According to BEEF-vdW, CuGaRhTi (space group F-43m) (remark: without LO-TO splitting) has a highest zone-center phonon of 229 cm⁻¹.